Formula & Space group & System & Functional & Workfunction [eV] \\
\hline
Cu2Al & Cmcm & (001) surface & r²SCAN & 4.79 \\
TaFeSn & F-43m & (110) facet & r²SCAN & 4.52 \\
SrRhGa4 & Pmma & (001) facet & r²SCAN & 2.88 \\
In2Ti10N9 & R-3m & (0001) facet & r²SCAN & 3.86 \\
Hf2Zr5B4N4 & R-3m & (01-15) surface & PBEsol & 3.32 \\
IrPd6Au2Zn9 & Cmmm & (110) facet & r²SCAN & 4.22 \\
CaIr2C & P4/mmm & (001) facet & r²SCAN & 1.50 \\
NiRhPt2 & P4/mmm & (100) facet & r²SCAN & 4.75 \\
Sc4NbC4 & C2/m & (11-2) facet & r²SCAN & 3.51 \\
CoGaAl & Pnma & (111) facet, spin polarisation off & r²SCAN & 4.38 \\
RbTe3 & Cmcm & (010) facet & r2SCAN+rVV10 & 5.36 \\
CrFe2 & P-3m1 & (21-30) surface & r²SCAN & 4.40 \\
In2Hf3S6 & P-31m & (0001) facet & r²SCAN & 3.43 \\
Cs5Ba4Nb4O16 & Cmmm & (010) facet & r2SCAN+rVV10 & 2.17 \\
Pt2TlSi & Pmmn & (103) surface & PBEsol & 4.48 \\
PrPt & Pnma & (102) facet & r²SCAN & 2.98 \\
LuTi4C2O4 & P2/m & (11-2) facet & r²SCAN & 2.63 \\
Fe2CoB3 & P-1 & (021) facet & r²SCAN & 5.12 \\
Fe4CoGa2 & R-3m & (0001) facet & r²SCAN & 4.42 \\
Ni8Si & I4/mmm & (211) surface & r²SCAN & 4.43 \\
Pt5Te6 & R-3m & (0001) facet & r2SCAN+D4 & 4.72 \\
ScHfGe & I4/mmm & (001) facet & r²SCAN & 3.13 \\
Nb6O & Fddd & (101) surface & r²SCAN & 3.79 \\
LaNi2Ga & Pmma & (001) facet, spin polarisation off & r²SCAN & 3.07 \\
Gd3Ni2B2N3 & I4/mmm & (112) surface & r²SCAN & 2.83 \\
Sc5Pd4Pt5ZnSn4 & R3m & (11-20) surface & r²SCAN & 4.04 \\
Ca2Ir & Fm-3m & (111) facet & r2SCAN+rVV10 & 2.66 \\
WIr & Pnma & (102) surface & r²SCAN & 4.77 \\
Li3Mg2Ni2 & R-3m & (0001) facet, spin polarisation off & r²SCAN & 2.78 \\
Ta2NiRu & Cmcm & (221) surface & r²SCAN & 4.48 \\
CaScO2 & R-3m & (0001) facet & r²SCAN & 3.54 \\
Ta2HgC & P6_3/mmc & (0001) facet & r2SCAN+rVV10 & 4.09 \\